First-principles data

Crystal; Symmetry; Case; Method; Result
In3Ga2AlN6; Cm; -0.5% uniaxial strain along [001]; DFT-LDA; calculated lowest direct bandgap 0.577 eV
BHfN2Cl; I-4m2; -; DFT (r2SCAN); electron effective mass m* 1.35 mₑ
Zr2Ti2CrN5; Immm; -; rSCAN; net spin moment 0.3 μB/atom
WSiC2; Pm; +1.5% uniaxial strain along [010], other dimensions held; PW91; calculated bandgap 0.0 eV